compound  symmetry  theory  remark  result
SrIr2Sn2  I4/mmm  DFT (r2SCAN)  -  plasma frequency 4.86 eV; rms Fermi velocity 5.77 ×10⁵ m/s; resistivity times mean free path 13.0 ×10⁻¹⁶ Ω m²; lowest plasma frequency 4.66 eV; highest plasma frequency 5.25 eV; resistivity times mean free path along best axis 12.0 ×10⁻¹⁶ Ω m²
FePd5  R32  DFT (r2SCAN)  -  shear modulus 52.9 GPa; Young's modulus 145 GPa; Poisson ratio 0.37; density 11.1 g/cm³; hydrostatic bulk modulus 185 GPa; universal anisotropy index 0.28
BaPdAu  P-6m2  DFT (r2SCAN)  -  calculated band gap with spin-orbit coupling 0.00 eV
In2O(AsO4)  P-1  DFT (r2SCAN)  -  electron effective mass 0.63 m_e
ScMgAg2  P4/mmm  DFT (r2SCAN)  -  field gradient Vzz (Sc) -0.27 ×10²¹ V/m²; field gradient's asymmetry (Sc) 0.00; quadrupole coupling size (Sc) 1.46 MHz; highest NQR line (Sc) 0.312 MHz; field gradient Vzz (Mg) -0.51 ×10²¹ V/m²; field gradient's asymmetry (Mg) 0.00
Ir4Al  I4/m  DFT (r2SCAN)  -  colour CIELAB (L*) 85; colour CIELAB (a*) 0.00; colour CIELAB (b*) -1; colour CIELAB (C*) 1
BiGa2AlSe6  C2/c  r2SCAN+rVV10  -  bulk modulus 19 GPa
Lu3TaO7  P-1  GW (G₀W₀@r2SCAN)  -  calculated band gap 5.7 eV
La3CoZn2  Pnma  DFT (r2SCAN)  -  magnetisation 0.020 T; spin polarisation at Fermi level -1 %
CoNi2IrAl4  R-3m  DFT (r2SCAN)  -  calculated band gap 0.0 eV
Sr6TiRu2O12  C2/m  DFT (r2SCAN)  -  bulk modulus 142 GPa
Mg3Cu2Ga4  C2/m  DFT (r2SCAN)  -  mean Bader charge (Mg) 1.60 e; mean Bader charge (Cu) -0.88 e; mean Bader charge (Ga) -0.76 e
CaAgO2  Cmmm  DFT (r2SCAN)  -  field gradient Vzz (Ca) 1.14 ×10²¹ V/m²; field gradient's asymmetry (Ca) 0.91; quadrupole coupling size (Ca) 1.12 MHz; highest NQR line (Ca) 0.219 MHz
LaTeCl  Pnma  r2SCAN+rVV10 shifted to the HSE06 gap  -  refractive index at long wavelengths 2.69; electronic permittivity 7.24; refractive index at 589 nm 3.01; birefringence at long wavelengths 0.117; birefringence at 589 nm 0.215; onset of direct absorption at 1 per μm 2.38 eV
Ca2Rh2Sn  P4/mbm  DFT (r2SCAN)  -  unscreened plasma energy of free electrons 3.24 eV; least unscreened plasma energy over polarisations 3.08 eV; lowest plasmon 5.82 eV; sunlight absorbed by an opaque piece 47 %; daylight through a 10 nm film 25 %; width of hyperbolic range 0.00 eV
YIr4Ge6  I-42m  DFT (r2SCAN)  -  shear modulus 72.5 GPa; Young's modulus 190 GPa; Poisson ratio 0.31; density 11 g/cm³; hydrostatic bulk modulus 168 GPa; universal anisotropy index 0.79
Cs2LaBiSe4  P2/m  r2SCAN+rVV10  -  electron density of states mass 0.50 m_e; effective density of conduction states at 300 K 8.8e+18 per cm³; distance to the next conduction band 0.72 eV; hole mass 0.75 m_e; hole density of states mass 1.0 m_e; effective density of valence states at 300 K 2.6e+19 per cm³
DyNiAl4  Cmcm  DFT (r2SCAN)  4f levels left out  calculated band gap 0.0 eV
Sr6FeTi3O14  P4mm  r2SCAN+U  metallic, and in good metals electrons carry most of the heat  bulk over shear modulus 1.68; longitudinal sound speed 7.25 km/s; transverse sound speed 4.17 km/s; mean sound speed 4.64 km/s; Debye temperature 590 K; minimum lattice thermal conductivity 1.6 W/(m K)
Ti2AuIn  P4/mmm  DFT (r2SCAN)  -  absorption of a small sphere in water (400 to 700 nm) 18 μm²/μm³; absorption of a small sphere in water (700 to 1350 nm) 7.1 μm²/μm³
C2H7CeO8S  P-1  hybrid DFT (HSE06)  -  calculated least direct gap 4.53 eV
IrGa4Al  I4/mcm  DFT (r2SCAN)  -  calculated band gap 0.0 eV
C16H13ClO2  P2_1  r2SCAN+rVV10  -  nearest neighbours (C–H) 1.08 Å; nearest neighbours (C–O) 1.23 Å; nearest neighbours (C–C) 1.34 Å; nearest neighbours (C–Cl) 1.74 Å
HfPt2Zn  I4/mmm  DFT (r2SCAN)  -  unscreened plasma energy of free electrons 2.01 eV; least unscreened plasma energy over polarisations 1.93 eV; lowest plasmon 14.75 eV; sunlight absorbed by an opaque piece 44 %; daylight through a 10 nm film 17 %; width of hyperbolic range 0.00 eV
SrPd2Al9  I41/amd  DFT (r2SCAN)  -  nearest neighbours (Pd–Al) 2.62 Å; nearest neighbours (Sr–Al) 3.38 Å
LaInGeS4  P2_1  r2SCAN+SOC  -  valence spin splitting 0.00 meV; conduction spin splitting 0.00 meV
In2CrZr2S6  C2/m  hybrid DFT (HSE06)  -  calculated least direct gap 1.02 eV
PbPdP2O7  Pnma  DFT (r2SCAN)  -  distance to the next valence band 0.00 eV
Rb2Sn3Cl8  C2/m  r2SCAN+rVV10  -  nearest neighbours (Sn–Cl) 2.66 Å; nearest neighbours (Rb–Cl) 3.23 Å
RhBi3Te  P21/m  r2SCAN+rVV10  -  elastic constant (C11) 60.0 GPa; elastic constant (C12) 27.6 GPa; elastic constant (C13) 30.0 GPa; elastic constant (C22) 72.2 GPa; elastic constant (C23) 26.0 GPa; elastic constant (C33) 54.1 GPa
TbMn2Ge2  I4/mmm  DFT (r2SCAN)  -  mean Bader charge (Tb) 1.59 e; mean Bader charge (Mn) 0.40 e; mean Bader charge (Ge) -1.20 e
Sr4Au3Ge  Pmm2  DFT (r2SCAN)  -  states at Fermi level with spin-orbit coupling 0.72 per eV per atom